DFT results

HSE06 on r2SCAN geometries run on indium gallium oxide (amorphous, 1 In per 2 Ga), Ga atom (bonded to 5 O; to 6 O without the defect; 3.74 Å from the defect) at an O vacancy (charge 0; the missing O was bonded to 1 In and 2 Ga; nearest metals Ga at 1.6 Å, Ga at 1.8 Å, In at 2.2 Å, Ga at 3.2 Å and Ga at 3.5 Å) (remark: such values missed their lab check; a learned potential made the glass) finished: C_Q (e²qQ/h) of ⁷¹Ga = -23.0 MHz
harmonic transition-state theory on r2SCAN+rVV10//rev-vdW-DF2 run on the reaction O2* → 2 O* on Rh(111) precovered with 1.9 (EtCp) per nm², 1.57 nm² cell (remark: the same calculation in rev-vdW-DF2 missed its lab check on clean surfaces' barriers; any barrier to entering the layer is left out; the slab's lower magnetic state isn't used) finished: log₁₀ of the reaction probability per gas-surface collision at 300 °C, without blocking by the layer = 0.0
rev-vdW-DF2 run on adsorbed H atom on NH-precovered Mo(110), NH precoverage 7.1 × 10¹⁴ cm⁻², cell cross-section 1.12 nm^2 (remark: this method missed its lab check on clean surfaces; the layer has a lower arrangement that the search missed; the search may have missed a lower arrangement of the layer) finished: formation energy relative to H2(g) = -0.55 eV, change in adsorption energy relative to the clean surface (positive = weaker binding) = 0.16 eV
HSE06-D3(BJ)//r2SCAN+rVV10 run on bare Ge(001)-2×1 surface, reaction SiH4(g) → SiH3* + H* (dissociative adsorption) at the two atoms of one dimer (bare Ge and bare Ge), periodic surface cell, 2.56 nm² (remark: r2SCAN+rVV10 missed its lab check on barriers) finished: activation barrier relative to the adsorbed state = 0.68 eV, ETS − E(separated reactants) = 0.20 eV, backward reaction barrier = 1.80 eV, effective energy barrier (largest climb from any state to any later state on the path) = 0.68 eV
HSE06 (partly with r2SCAN force constants) + T-matrix and Boltzmann transport run on wurtzite gallium(III) nitride, Hf_Ga, defects of charge +1 at 1×10²⁰ cm⁻³, no scattering by free electrons or holes, mean over crystal directions (remark: the same calculation in r2SCAN missed its lab check on dopants that give free carriers; the defect's scattering is probably a little low; from a small supercell, whose images affect the defect strongly) finished: κL reduction at 300 K = 55 %, 1/κ_defective − 1/κ_pristine at 300 K = 5.2 m K/kW
CCSD(T)//ωB97X-D3(BJ) run on the gas-phase dissociative electron attachment e⁻ + InF2I → InFI + F⁻ (remark: not checked against measurements) finished: thermochemical threshold Eth(0 K) = 1.13 eV
a collision-limit estimate on r2SCAN-D4//PBE0-D3(BJ) run on the gas-phase reaction As(NMe2) → As + NMe2 (remark: not checked against measurements; a ground state's spin is unsure) finished: log10(k∞,max/s⁻¹) at 200 °C = -5.2, log10(k∞,max/s⁻¹) at 300 °C = -1.4, log10(k∞,max/s⁻¹) at 400 °C = 1.3
B2GP-PLYP-D3(BJ)//ωB97X-D3(BJ) run on removal of one chlorine atom from an isolated TaF4Cl molecule to leave TaF4 (remark: not checked against measurements) finished: BDE(0 K) = 4.31 eV
rev-vdW-DF2 run on substitutional Zn on the Ga site in freestanding GaSe monolayer (remark: such values missed their lab check) finished: (0/1+) defect level above the top of the valence band = 0.00 eV, (0/1+) defect level below the bottom of the conduction band = 1.86 eV, (+1/0) transition level referenced to vacuum = -6.01 eV, (1−/0) defect level above the top of the valence band = 0.74 eV, (1−/0) defect level below the bottom of the conduction band = 1.13 eV, (0/-1) transition level referenced to vacuum = -5.28 eV
PBEsol ΔSCF on HSE06 geometries run on amorphous In2O3 capped with amorphous HfO2, Hf atom (bonded to 8 O at 2.05 to 2.63 Å; 2.4 Å into the amorphous HfO2 from the interface) in a stack (remark: atoms' shifts narrowly missed their lab check; one small model of the interface; the frozen core made Hf's shifts 21% too large in test molecules) finished: Hf 4f core-electron binding energy shift (ΔCEBE), with the a-HfO2 interior average set to zero = -0.43 eV, Hf 4f binding energy shift without final-state screening, measured from the average line inside the amorphous HfO2 = -0.36 eV, Hf 4f binding-energy shift due to final-state effects (reference: average line inside the amorphous HfO2 film) = -0.07 eV
DFT (r2SCAN) run on alpha-aluminium oxide, (N_O + N_O) complex, lowest-energy structure taken separately for each charge (remark: the supercell may bias an open shell's anisotropy; not checked against measurements) finished: dE_f/dε_∥ ((001) biaxial strain, tension positive, charge state +1, EF = E_VBM) = -92 meV/%, dE_f/dε for uniaxial stress ∥ [100] (ε > 0 in tension, q = +1, EF = E_VBM, min. over orientations) = -48 meV/%, maximum strain derivative of the defect formation energy over orientations, uniaxial tension along [100], charge state +1, Fermi level at the VBM = -12 meV/%
LAK on r2SCAN geometries run on amorphous In-Ga-Zn-O (In:Ga:Zn = 5:1:6), H atom (neighbours Zn at 1.67 Å (which has 3 O), Zn at 1.73 Å (4 O); nearest O at 2.38 and 2.52 Å) with the most spin in its sphere at interstitial H (charge 0; as H on metal; nearest metals Zn at 1.7 Å, Zn at 1.7 Å, In at 3.0 Å, Ga at 3.3 Å and Zn at 3.7 Å) (remark: a learned potential made the glass; the structure isn't a minimum in HSE06; this form is never the stable one in HSE06) finished: local s spin magnetization inside the PAW sphere = 0.136 electrons
CCSD(T)//ωB97X-D3(BJ) run on gas-phase dissociative ionization e⁻ + Se(vinyl) → Se⁺ + C2H3 + 2 e⁻ (remark: not checked against measurements) finished: thermochemical threshold Eth(0 K) = 12.72 eV
BEEF-vdW on rev-vdW-DF2 geometries run on (-111) face of bare monoclinic ZrO2, ordered monolayer of the carboxylic acid C9H18O2 (R-COOH → RCOO* + H*, R = octyl, H* on a surface anion), Γ = 4.51 molecules nm⁻², 2/cell (remark: this kind of calculation missed its lab check; such changes were mostly too negative) finished: ΔWF upon coating (vacuum-level offset, band bending not included) = -1.23 eV
r2SCAN+rVV10 run on amorphous SiO2 with one OH group to six Si (modelled as Si36O75H6), one H2O molecule, at one cell's lowest site, centred 2.56 Å from the nearest atom of the undisturbed glass, closest contact O to H 1.72 Å, at rest (remark: the glass is a bond-switching model) finished: 7th highest harmonic normal-mode frequency of the gas species with the glass network fixed = 200 cm-1, 8th highest harmonic normal-mode frequency of the gas species with the glass network fixed = 160 cm-1, 9th highest harmonic normal-mode frequency of the gas species with the glass network fixed = 150 cm-1
LC-ωPBE-D3(BJ)/SMD//B3LYP-D4 run on formation of H2O and Si(OH)(OSiH3)3 from H2O2 and SiH(OSiH3)3 in aqueous solution, 1 M undissociated species in pure water, implicit solvent only (remark: checked against only a few measurements) finished: free-energy change ΔG from reactants to products at 25 °C = -443.6 kJ mol⁻¹
hybrid DFT (HSE06) run on a-In-Zn-O (In:Zn = 2:1) containing an O_i defect, at a site where it rests at charge 0 as a peroxide ion, with O bonded to Zn at 1.96 Å, In at 2.20 Å, In at 2.56 Å, and O bonded to Zn at 2.03 Å, In at 2.23 Å (remark: a learned potential made the glass; not checked against measurements, and a related check on crystals missed; one site in one model) finished: (2−/0) defect level above the top of the valence band = 1.41 eV
DFT (r2SCAN) run on the Σ83 (119)[1-10] symmetric tilt grain boundary in rock-salt MgO (remark: not checked against measurements) finished: work of separation, W_sep = 0.99 J m⁻²
HSE06 on r2SCAN+rVV10 geometries run on polar orthorhombic (Pca21) ZrO2 with La on 12.5% of the cation sites, Ce on 6.25% of the cation sites and compensating vacancies on 3.12% of the O sites, stress-free, one quasi-random Zr26La4Ce2O62 cell (remark: not checked against measurements; the polar phase is strongly distorted) finished: calculated band gap Eg (counting any defect levels) = 3.47 eV
DD-RSH-CAM run on bixbyite indium sesquioxide [Ia-3, no. 206], Ba_In, lattice site of multiplicity 8 and Wyckoff letter a, bonded to 6 O, bond lengths averaging 2.18 Å finished: d_min(Ba–O), q = +3 = 2.41 Å, off-center distance of the Ba dopant, charge state +3 = 1.00 Å, d_min(Ba–O), q = +1 = 2.46 Å, off-center distance of the Ba dopant, charge state +1 = 0.08 Å, d_min(Ba–O), q = 0 = 2.50 Å, off-center distance of the Ba dopant, charge state 0 = 0.10 Å
transition-state theory on optB88-vdW//r2SCAN+rVV10 run on bare Ru(0001) slab, reaction Hf(MeCp)2Me(OMe) → C14H19HfO* + H* (by C-H scission; Hf(MeCp)2Me(OMe) = methoxo(methyl)bis(methylcyclopentadienyl)hafnium) at a full inhibitor layer of 3-hexyne (bound by hexyne → C6H9* + ½ H2; 3.2 per nm²), less one molecule per cell,, 10 Pa gas pressure, 1.57 nm² cell (remark: not checked against measurements; with estimated vibrations) finished: Arrhenius activation energy of the reaction from the adsorbed state at 250 °C = 0.84 eV, log10 of the surface reaction rate constant relative to the adsorbed state, k in s⁻¹, T = 250 °C = 2.4, log kb (base 10, backward reaction, s⁻¹) at 250 °C = 7.9, log10 of the reaction probability per impingement at T = 250 °C = -9.7
DFT (r2SCAN) run on amorphous InGaZnO4 (cooled at 3 K/ps), Ga atom (with a share of the trapped electrons; neighbours O at 1.86, 1.91 and 1.93 Å; nearest metal In at 2.80 Å; 1.83 Å from the defect) at an O vacancy holding one H (charge -1; as H on metal; the missing O was bonded to 1 In, 1 Ga and 1 Zn; nearest metals In at 1.7 Å, Ga at 1.8 Å, Zn at 2.1 Å, Zn at 2.8 Å and Ga at 3.1 Å) (remark: a learned potential made the glass; metals trap two of the electrons, and in HSE06 such forms are almost never as stable as charge +1) finished: increase in s-electron count within the atomic sphere relative to the same atom without the defect = 0.08
r2SCAN-D4/SMD//B3LYP-D4 with 12 explicit outer waters run on reaction of [Mn(H2O)6]²⁺ with C6H4O2²⁻ in water to give [Mn(C6H4O2)(H2O)4] and 2 H2O, ligand, in any protonation state: catecholate (remark: the same calculation in ωB97M-V/SMD missed its lab check; the method's mean absolute error on like measurements is 1.9 log units) finished: log10 of the stability constant at 25 °C = 11.1
HSE06 on r2SCAN geometries run on amorphous In-Ga-Zn-O (In:Ga:Zn = 2:1:1), O atom (bonded to 2 In and 1 Ga; 3.24 Å from the defect) at an O vacancy (charge 0; the missing O was bonded to 2 In and 1 Ga; nearest metals In at 1.6 Å, In at 1.8 Å, In at 2.7 Å, Ga at 2.8 Å and Ga at 3.4 Å) (remark: such values missed their lab check; a learned potential made the glass) finished: ¹⁷O quadrupole coupling constant (C_Q) = 5.96 MHz
r2SCAN-D4//ωB97X-D3(BJ) run on electron-impact ion-pair formation from gas-phase MoH(CO) giving Mo(CO)⁺ and H⁻ (remark: not checked against measurements) finished: thermochemical threshold Eth(0 K) = 8.66 eV
PBEsol on rescaled r2SCAN geometries run on TaP [I41md], free-standing 2.28 nm thick (001) film, 16 atomic layers, unlike faces with the top one Ta-terminated (remark: functionals differ widely on its moments) finished: largest atomic moment, m_max = 0.00 μ_B
PBEsol on HSE06 geometries run on Si3N4 on the polar faces of GaN, Ga dangling bond (backed by three N) (charge +1; 1.1 Å into the GaN from the interface at the Ga face (0001) of GaN; nearest its centre are Ga at 0.0 Å, N at 1.9 Å and N at 1.9 Å) in a stack (remark: atoms' shifts narrowly missed their lab check; one small model of the interface) finished: defect-induced initial-state Ga 2p binding-energy shift for one atom 2.9 Å from the defect center (higher-valued of 2 site types at that distance) = 0.55 eV, defect-induced initial-state Ga 2p CLS of a single atom at 3.1 Å from the centre of the defect = 0.42 eV, initial-state ΔBE(Ga 2p) due to the defect (single atom, lower ΔBE of 2 site types 3.2 Å from defect center) = 0.36 eV, defect-induced initial-state Ga 2p binding-energy shift for one atom 3.2 Å from the defect center (higher-valued of 2 site types at that distance) = 0.44 eV, defect-induced initial-state Ga 2p binding-energy shift averaged over 3 atoms 3.3 Å from the defect center = 0.38 eV, defect-induced initial-state N 1s CLS of a single atom at 3.5 Å from the centre of the defect = 0.52 eV
a collision-limit estimate on ωB97M-V//PBE0-D3(BJ) with Lindemann falloff run on gas-phase reaction Co(acac)2 → Co(CH3C(O)CHCO)(acac) + CH3, acac: acetylacetonate (remark: not checked against measurements; spin-contaminated; a ground state's spin is unsure) finished: log10 of the upper-bound rate coefficient in s⁻¹ (300 °C, 100 Pa N2 buffer gas) = -13.5
r2SCAN+rVV10 run on SiOCH, modeled as methylated amorphous SiO2 with 2.8 Si-CH3 and 1.4 OH per nm², reaction O-H* + IMe → O* and (IMe·H)* (IMe = 1,3-dimethylimidazol-2-ylidene), simulation cell cross-section 1.45 nm² (remark: one patch of a glass that a learned potential made; the slab may have a lower form) finished: H–C separation at the saddle point for the bond that forms = 1.45 Å, dTS(O–H) of the bond cleaved in the reaction = 1.14 Å, lower limit of the transition-state imaginary frequency = 277 cm-1, ZPE correction to ETS (reference: separated reactants) = -0.03 eV
LAK on r2SCAN geometries run on Ga2O3 in the amorphous phase, Ga atom (bonded to 5 O; 2.46 Å from the defect) at an O vacancy (charge +2; the missing O was bonded to 3 Ga; nearest metals Ga at 2.4 Å, Ga at 2.5 Å, Ga at 2.6 Å, Ga at 3.5 Å and Ga at 3.5 Å) (remark: such values missed their lab check; a learned potential made the glass; includes a lasting rearrangement of the glass) finished: C_Q (e²qQ/h) of ⁷¹Ga = 23.0 MHz
rev-vdW-DF2 run on CH2CH on the (0001) surface of cobalt finished: net QTAIM charge on the adsorbate = -0.49 e, adsorption-induced work function change at a coverage of one adsorbate per 0.85 nm² = -0.41 eV, ω_max of the adsorbate (harmonic) = 3052 cm-1
ωB97M-V/SMD//B3LYP-D4 run on Si-O hydrolysis of Si(OH)3-OTi(OH)3(aq) by H2O (Ti silicate cluster), in neat water with 3 additional explicit waters, associative route (remark: this method missed its lab check; the metal has fewer neighbors than in many solids, so may react far more easily than its film; the metal may hold too few waters; forms with a further bridge, which can be much lower, were left out) finished: gas-phase electronic energy component of the Gibbs free energy of activation at 25 °C = -20.9 kJ mol⁻¹, solvation contribution to the Gibbs free energy of activation (implicit solvent, 25 °C) = 19.4 kJ mol⁻¹, zero-point vibrational energy (ZPVE) contribution to the Gibbs energy of activation at 25 °C = 16.4 kJ mol⁻¹, thermal contribution to the activation enthalpy (excluding zero-point energy) at 25 °C = -6.5 kJ mol⁻¹, activation entropy term −TΔS‡ at 25 °C = 59.3 kJ mol⁻¹